First-principles data

A Zn atom (bonded to 4 O; 3.74 Å from the defect) at interstitial H (charge -1; as H on metal; nearest metals Zn at 1.6 Å, In at 1.9 Å, Zn at 2.7 Å, Zn at 3.0 Å and Zn at 3.1 Å) in amorphous indium zinc oxide with an atomic In:Zn ratio of 1:3 was studied in r2SCAN (remark: not checked against measurements; a learned potential made the glass; usually not the lowest form at this charge; without the cell's charged background, about 0.2 eV higher per unit of positive charge; with the core hole its sign may differ), where its initial-state Zn 1s binding-energy shift (relative to its element's mean in the defect-free film) equals -0.07 eV and its initial-state Zn 1s binding-energy shift (relative to the same atom without the defect) equals -0.10 eV.

Within PW6B95-D3(BJ)//ωB97X-D3(BJ), the homogeneous gas-phase step Cu(Me-amd) + NH$_2$ ⟶ Cu(CH$_3$NC(CH$_3$)NCH$_2$) + NH$_3$, with Me-amd = N,N'-dimethylacetamidinate (Me-amd: N,N'-dimethylacetamidinate) (remark: the same calculation in ωB97M-V missed its lab check on activation energies; the saddle lies below the separated products) is found to have an activation enthalpy at 298 K (from separated reactants, doublet path) of -130.9 kJ/mol.

Within HSE06, wurtzite ZnS with Ca on 41.7% of the cation sites (stress-free, one quasi-random Zn28Ca20S48 cell, single domain) (remark: not checked against measurements) is found to have an elastic constant C11 of 64 GPa, an elastic constant C12 of 41 GPa, an elastic constant C13 of 38 GPa, an elastic constant C33 of 55 GPa and an elastic constant C44 of 19 GPa.

Within r2SCAN, interfacial Ru in the Ir(111)/N-TaN(0001) coincidence interface (N-terminated TaN, WC structure type) (interfacial solute density of one atom per 1.02 nm², 16:13 surface cells in coincidence at 13.9°, TaN side strained by 2.7% and 2.7%) (remark: this method missed its lab check; an idealized interface, with no sites tried inside the TaN; the fracture surfaces are metastable) is found to have a Rice-Wang change in the work of separation per solute atom (negative if embrittling) (solute on the TaN fracture surface) of 1.22 eV and a change in the work of separation per area (solute on the TaN fracture surface) of 0.19 J/m².

a short-circuited RuAl(110)/Hf$_{0.5}$Zr$_{0.5}$O$_2$(001)/RuAl(110) capacitor with a ferroelectric Pca2_1 film (N = 8 cation planes, ordered alloy, CsCl-type RuAl electrodes strained to the film, abrupt, single domain, P zero in cubic fluorite, 1/2 extra F per outermost cation at the top interface, P pointing toward the bottom interface) was studied in RPBE on r²SCAN+rVV10 geometries (remark: the same calculation in HSE06 missed its lab check), where its electron barrier (interface that the polarization points away from) equals 1.36 eV, its electron barrier (interface that the polarization points toward) equals 1.55 eV, its hole barrier (interface that the polarization points away from) equals 2.80 eV and its hole barrier (interface that the polarization points toward) equals 2.61 eV.

Within r²SCAN ΔSCF on HSE06 geometries, a Si atom (bonded to 3 O at 1.62 to 1.65 Å and 1 Si at 2.36 Å; 1.2 Å from the defect's centre; 5.0 Å into the amorphous SiO2 from the interface at the N face (000-1) of GaN) at an O vacancy (charge 0; 4.1 Å into the amorphous SiO2 from the interface at the N face (000-1) of GaN) in a stack of SiO2 on the polar faces of GaN (remark: atoms' shifts narrowly missed their lab check; one small model of the interface; the frozen core made Si's shifts 12% too large in test molecules) is found to have a core-level Si 2p binding-energy shift (relative to the same atom without the defect) of -0.79 eV.

one Ni interstitial in FSG (SiOF) with 7% F (q = +2, average of the lowest-energy sites of the cells) was studied in r2SCAN (remark: the glass is a bond-switching model), where its Bader charge of Ni equals 1.39 e and its net spin moment equals 2 μB.

Within HSE06 ΔSCF on r²SCAN+rVV10 geometries, a surface Ti atom (bonded to 5 O and H; 1.7 Å below the adsorbate-free surface's top heavy atom) beside intact adsorbed trisilylamine on (001)-oriented anatase TiO$_2$ after surface hydroxylation (4.7 × 10¹⁴ terminal OH groups/cm²) (adsorbed at an areal density of 0.78/nm²) (remark: its lab check passed, but had no case like this; the real surface's full reconstruction is left out; its calibration, in a metal, may not carry over; less sure for a transition metal in a compound) is found to have a core-level Ti 2p3/2 binding energy (from the vacuum level of the adsorbate-free surface, calibrated to one measured line) of 463.70 eV.

A hydroxyl's O at interstitial H (charge +1) in In-Ga-Zn oxide (amorphous, 3:2:1 metal atomic ratio) was studied in HSE06 on r²SCAN geometries (remark: such values missed their lab check; a learned potential made the glass; some sites include a lasting rearrangement of the glass), where its size of the quadrupole coupling C_Q of ¹⁷O (mean over 32 sites) equals 5.52 MHz, its size of the quadrupole coupling C_Q of ¹⁷O (lowest of 32 sites) equals 4.19 MHz, its size of the quadrupole coupling C_Q of ¹⁷O (highest of 32 sites) equals 7.24 MHz, its scatter (1σ) of the size of the quadrupole coupling C_Q of ¹⁷O (over 32 sites) equals 0.78 MHz, its size of the quadrupole coupling C_Q of ¹⁷O (mean over the 3 sites where it's bonded to 1 Ga and 1 Zn) equals 6.42 MHz and its size of the quadrupole coupling C_Q of ¹⁷O (mean over the 4 sites where it's bonded to 2 In) equals 5.58 MHz.

A magnesium–nitrogen defect pair (MgGa–NO) in monoclinic Ga$_2$O$_3$ (charge +3, spin 1/2, on the O site with 3 Ga at a mean 1.91 Å and the Ga site with 6 O at a mean 2.00 Å, about C1 symmetry, nucleus: Ga with 4 O at 1.79 to 2.03 Å, 2.76 Å from the atom with the most spin) was studied in HSE06, where its quadrupole coupling eQVzz/h of ⁶⁹Ga equals 62.3 MHz, its field-gradient asymmetry η equals 0.17, its net spin on the atom (in its Voronoi cell) equals 0.009 electrons, its net s spin on the atom (in its PAW sphere) equals 0.002 electrons, its net p spin on the atom (in its PAW sphere) equals 0.007 electrons and its net d spin on the atom (in its PAW sphere) equals 0.002 electrons.

Within HSE06-D3(BJ)//r²SCAN+rVV10, the etch step (*Si)GeF3 → *SiF + GeF2(g) (GeF2 leaving) on (111) surface of silicon with every outermost atom terminated by a single hydrogen atom (1.15 nm² surface cell) (remark: its k-points omit Γ, so the gap may be too wide) is found to have a lowest unoccupied level of the slab (after the step, with any gaseous product gone, relative to vacuum) of -3.66 eV.

The removal of one surface atom as GeH4(g) on clean Si$_{0.5}$Ge$_{0.5}$(100)-p(2×2) with asymmetric dimers after uptake of 8.2 H/nm² (1.23 nm² surface cell) was studied in RPBE//r²SCAN+rVV10 (remark: not checked against measurements; a rebuilt layer, which a real surface needn't reach; an upper bound; its electronic state is in doubt; one random arrangement of the alloy), where its removal energy (at the easiest site found, with any ligands taken from the surface) equals 3.35 eV.

Within r²SCAN+rVV10, the reaction Hf(NMe2)3* → Hf(NMe2)2* + NMe2* (further dissociation; following Hf(NMe2)4 → Hf(NMe2)3* + NMe2*; the grafted Hf is bonded to one N of the surface) on bare cubic TaN(100), distorted (1.54 nm² surface cell) (remark: its electronic state is in doubt; the ideal slab's distortion is peculiar to this cell) is found to have a zero-point correction to the activation barrier of 0.00 eV and a zero-point correction to the reaction energy of 0.02 eV.

Within r²SCAN+rVV10, the etch step (*Ge)2GeBr2 + Br(g) → (*Ge)GeBr3 + *Ge• (Br• breaking the Ge-Ge back bond; once the site has reacted with 1 Br2) on mono-Br-terminated Ge(100)-(2×1) (one Br bonded to each dimer atom) (1.28 nm² surface cell) (remark: includes the strain of a crowded layer; its electronic state is in doubt; one ligand starts as a bridge to another atom; other bonds change too; without the halogen atom's spin-orbit coupling) is found to have a zero-point correction to the transition-state energy (relative to the separated reactants) of 0.00 eV.

Substitutional antimony on the nitrogen site (SbN) in AlN (spin-polarized, total moment 3 μB at charge state +3 and 2 μB at charge state +2) was studied in r2SCAN (remark: the spin is unsure; such values missed their lab check), where its relaxation energy (charge +3, from the geometry of charge +2) equals 0.59 eV, its Huang Rhys factor (charge +3, from the geometry of charge +2) equals 12, its effective phonon energy (charge +3, along the +3/+2 configuration coordinate) equals 40 meV, its relaxation energy (charge +2, from the geometry of charge +3) equals 0.65 eV, its Huang Rhys factor (charge +2, from the geometry of charge +3) equals 12 and its effective phonon energy (charge +2, along the +3/+2 configuration coordinate) equals 44 meV.

Li-Ta co-doped h-BN-like AlN (8.33% Li, 8.33% Ta of cation sites), constrained to be planar (zero stress, one Al$_{40}$Li$_4$Ta$_4$N$_{48}$ special quasirandom structure (SQS)) was studied in r2SCAN (remark: not checked against measurements), where its lattice constant a equals 3.326 Å and its lattice constant c equals 4.223 Å.

Within r2SCAN, cubic CoAl in Pm$\bar{3}$m (under equibiaxial tensile strain in the (110) plane, relaxed along the normal) (remark: run without spin, though a magnetic state lies lower at the highest stress) is found to have a volume change (at 0.8% biaxial strain) of 1.2 %, a volume change (at 2% biaxial strain) of 3.0 %, a volume change (at 4% biaxial strain) of 5.9 %, a volume change (at 6% biaxial strain) of 8.8 %, a volume change (at 8% biaxial strain) of 11.6 % and a volume change (at 10% biaxial strain) of 14.2 %.

An In atom (bonded to 5 O and 1 H; to 5 O without the defect; 1.92 Å from the defect) at interstitial H (charge -1; as H on metal; nearest metals Zn at 1.9 Å, In at 1.9 Å, Zn at 1.9 Å, Zn at 3.2 Å and Zn at 3.2 Å) in amorphous In-Zn oxide (In:Zn = 1:2) was studied in r2SCAN (remark: such values missed their lab check, which had only other elements; a learned potential made the glass; usually not the lowest form at this charge; includes a lasting rearrangement of the glass), where its quadrupole coupling C_Q of ¹¹⁵In equals 283 MHz and its field-gradient asymmetry η equals 0.42.

the reaction MoF5* + SiH3* → MoF4* + SiH3F* on Mo/Si-terminated tetragonal MoSi2(110) was studied in optB88-vdW//rev-vdW-DF2 (remark: the same calculation in rev-vdW-DF2 missed its lab check; a lower path, on which other bonds change too, may exist), where its activation barrier from the separately adsorbed reactants equals 0.72 eV.

Within r²SCAN+rVV10, Ti at the coincidence interface of Rh(111) with two sheets of graphene (one solute atom per 0.81 nm², matched at 13:16 surface cells, rotated by 13.9°, graphene strained by -1.6% and -1.6%) (remark: the same calculation in r2SCAN missed its lab check; an idealized interface, with no sites tried inside the graphene; the host has moments that may be an artifact) is found to have a Rice-Wang change in the work of separation per solute atom (negative if embrittling) (solute on the Rh fracture surface) of 0.03 eV and a change in the work of separation per area (solute on the Rh fracture surface) of 0.01 J/m².

Within r²SCAN+rVV10, the reaction N(surface) + 1/2 O2(g) → O(surface) + 1/2 N2(g) on initially clean ZrN(100) after O-for-N substitution at 7.2 nm⁻² (0.84 nm² surface cell) (remark: not checked against measurements) is found to have a mean reaction energy (from zero up to this coverage) of -1.63 eV.

Within r2SCAN, one B atom captured by the C monovacancy in orthorhombic Mo$_2$C in Pbcn (B at a site neighboring 6 Mo) is found to have a Bader charge of B of -1.10 e and a Bader volume of B of 9.0 Å³.

a Si vacancy with added H near the interface of SiO2 on the polar faces of 4H-SiC (0.7 Å into the 4H-SiC from interface 1, the Si face, (0001), of 4H-SiC against SiO2) was studied in r2SCAN (remark: one site in one model; the defect moves or rebonds away from this site; includes a wider rearrangement of the stack; the passivant doesn't stay bonded at the defect; its depth differs with its charge; not checked against measurements), where its binding energy (positive if bound) relative to interstitial H 7.0 Å into the 4H-SiC (Fermi level at the VBM of 4H-SiC) equals 1.19 eV.

Within LAK with a full core hole on r²SCAN geometries, an O atom (of a hydroxyl; neighbours Ga at 1.88 Å (which has 5 O), Zn at 2.12 Å (4 O); H at 0.970 Å; 0.97 Å from the defect) at interstitial H (charge +1; as a hydroxyl; nearest metals Ga at 2.4 Å, Zn at 2.7 Å, Ga at 2.8 Å, Zn at 2.8 Å and Ga at 3.4 Å) in amorphous gallium zinc oxide with an atomic Ga:Zn ratio of 1:1 (1 eV line broadening, absolute energy scale set by the measured peak of ZnO) (remark: not checked against measurements; a learned potential made the glass) is found to have a peak cross-section of the O K-edge absorption (1st of 2 peaks) of 1.55 Mb and a peak cross-section of the O K-edge absorption (2nd of 2 peaks) of 0.73 Mb.

O interstitial in amorphous In-Zn-O (In:Zn = 5:1) (site hosting a peroxo group at defect charge 0, one O having In neighbors at 2.26 and 2.33 Å, its partner Zn at 2.06 Å and In at 2.29 and 2.36 Å) was studied in r2SCAN (remark: a learned potential made the glass; not checked against measurements, and a related check on crystals missed; a single hole may be bound too weakly; one site in one model; includes a lasting rearrangement of the glass; a lower form of another sort isn't counted), where its effective correlation energy U equals -0.48 eV.

Within PBEsol on HSE06 geometries, P on Si's site next to interstitial H in HfSiO4 in I41/amd (charge -1, spin 1/2, about C1 symmetry, nucleus: Hf with 8 O at 2.09 to 2.33 Å, 3.76 Å from the atom with the most spin) (remark: this charge is never the stable one) is found to have a net spin on the atom (in its Voronoi cell) of 0.042 electrons.

a Pbcn Hf$_{0.5}$Zr$_{0.5}$O$_2$ (110) slab in vacuum (4 cation layers) (indexed with a = 5.0 Å, b = 5.7 Å, c = 5.2 Å, alternating Hf/Zr layers, coverage of 2 H$_2$O per 39 Å² surface cell on each side) was studied in LDA on r²SCAN+rVV10 geometries (remark: the same calculation in r2SCAN+rVV10 missed its lab check), where its surface energy (mean of both faces, relative to the crystal and free H2O at 0 K) equals -0.2 J/m² and its energy change from the bare film (per H2O taken up, negative if favorable) equals -2.129 eV.

Within optB88-vdW//rev-vdW-DF2, the reaction Zr(N(CH3)2)3Cp(g) + 2 [AlI3]2(g) + 13/2 H2(g) → ZrAl3(s) + AlHI2(g) + 3 CH3NCH2(g) + 5/2 C2H4(g) + 10 HI(g) (remark: this method missed its lab check, putting depositions too far uphill) is found to have an electronic reaction energy of 16.39 eV, a reaction free energy with each gas at 1 bar (200 °C) of 10.38 eV, a reaction free energy with each gas at 1 bar (300 °C) of 9.24 eV and a reaction free energy with each gas at 1 bar (400 °C) of 8.13 eV.

hexagonal Be in P6$_3$/mmc (stretched along [2$\bar{1}$$\bar{1}$0], otherwise unconstrained) was studied in r2SCAN, where its Young's modulus (at small strain) equals 323 GPa.

vacancy-compensated Ba-doped Hf$_{0.5}$Zr$_{0.5}$O$_2$ in the antipolar Pbca structure, 3.12% Ba on cation sites, 1.56% V_O on O sites (-3% biaxial strain relative to the polar phase's (111) plane, lowest-energy orientation for this phase, one Zr$_{16}$Hf$_{15}$BaO$_{63}$ SQS cell) was studied in r²SCAN+rVV10 (remark: not checked against measurements), where its shortest edge of the pseudocubic cell equals 4.972 Å, its middle edge of the pseudocubic cell equals 5.052 Å and its longest edge of the pseudocubic cell equals 5.202 Å.

a shorted MIM capacitor with a wurtzite Al$_{0.67}$Sc$_{0.33}$N(0001) dielectric and Pt(111) electrodes (8 cation planes thick, ordered alloy with zigzag chains of the rarer cation, fcc Pt strained to fit the film, abrupt single-domain model, polarized from bottom to top, with one added N atom in the layer of cation plane 3 from the bottom, one per 55 Å², neutral cell) was studied in spin-polarized r²SCAN+rVV10 on geometries relaxed without spin (remark: not checked against measurements), where its formation energy of the added N (relative to N2 at 0 K, uncorrected) equals 2.88 eV.

the first TS of the aqueous Al(OH)F(H$_2$O)-OAl(OH)$_2$(H$_2$O) + HF reaction (Al-O bond breaking, cluster model of Al$_2$O$_3$) (3 further explicit waters, etchant at 1 mol/L, a path on which the metal first binds the new group; at this point: Al-F forms) was studied in B3LYP-D4/C-PCM, where its Al-O distance (bond to the leaving group) equals 1.806 Å, its magnitude of the imaginary frequency equals 76 cm-1, its Al-F distance (forming bond) equals 2.715 Å and its angle between the forming bond and the bond to the leaving group equals 81 degrees.